Q: What does PBEsol+U give for tetragonal HfO2 (space group P4_2/mnm) (on the lattice of TiO2)?
A: The directional harmonic mean hole mass ⟨1/m_h*⟩⁻¹ is 1.843 m_e.

Task: estimate the vdW-DF-cx result for spinel LiNbO4Zn (-0.8% uniaxial strain along [001]).
Answer: directional harmonic mean hole mass ⟨1/m_h*⟩⁻¹ 2.463 m_e